With rev-vdW-DF2, we obtain for the reaction SiF* + H* → HF* + Si* on Si-terminated C49-TiSi2(021) (axes a < c < b) a F-Si distance in the transition state (breaking bond) of 1.99 Å, a F-H distance in the transition state (forming bond) of 1.15 Å, a magnitude of the transition state's imaginary frequency (rigid slab) of 800 cm-1, a net Bader charge on the adsorbate in the transition state of 0.04 e and a zero-point correction to the forward barrier of -0.09 eV.